{"formula": "tungsten gallium carbide (W₂GaC)", "sg": "P6₃/mmc", "case": "at 3 GPa", "xc": "DFT-HSE06", "lowest optical phonon frequency at Γ (imaginary shown as negative) [cm⁻¹]": 60.85}
{"formula": "OSrTeZn", "sg": "P6₃mc", "case": "-1.5% biaxial strain in the (10-10) plane", "xc": "DFT-r2SCAN", "lowest optical phonon frequency at Γ (imaginary shown as negative) [cm⁻¹]": 45.31, "one-third of the trace of the high-frequency dielectric tensor": 5.491, "static refractive index n(0) averaged over directions": 2.343}
{"formula": "hexagonal zirconium(II) oxide", "sg": "P-62m", "case": "+5.4% shear strain between [0001] and [1-100]", "xc": "DFT-PBEsol", "lowest optical phonon frequency at Γ (imaginary shown as negative) [cm⁻¹]": 186.4}
{"formula": "cesium gold bromide (Cs₃Au₂Br)", "sg": "Immm", "case": "at 4 GPa", "xc": "PET-OMat-S (machine-learned potential)", "remark": "doubtful: it relaxed to a cell whose proportions differ from the given one's by over 8%", "lowest optical phonon frequency at Γ (imaginary shown as negative) [cm⁻¹]": 11.19}
{"formula": "Br₆CsLiRbRh", "sg": "P3m1", "case": "+1.5% biaxial strain in the (11-20) plane", "xc": "DFT-r2SCAN", "lowest optical phonon frequency at Γ (imaginary shown as negative) [cm⁻¹]": 34.50, "one-third of the trace of the high-frequency dielectric tensor": 3.355, "static refractive index n(0) averaged over directions": 1.832}
{"formula": "AuAg4", "sg": "I4/m", "xc": "DFT-HSE06", "lowest optical phonon frequency at Γ (imaginary shown as negative) [cm⁻¹]": 83.83}
{"formula": "intermetallic Ta₃Ru₄Cu", "sg": "Pmmm", "case": "+3% uniaxial strain along [001]", "xc": "DFT-PBEsol", "lowest optical phonon frequency at Γ (imaginary shown as negative) [cm⁻¹]": 73.46}
{"formula": "TiZn2Si", "sg": "P4/mmm", "case": "-2% biaxial strain in the (001) plane", "xc": "DFT-PBEsol", "lowest optical phonon frequency at Γ (imaginary shown as negative) [cm⁻¹]": 160.4}